1. GaPdLaN [P4/nmm, no. 129]: r2SCAN meta-GGA density of states N(E) averaged over approximately E_F ± 0.4 eV 0.329 states/eV per atom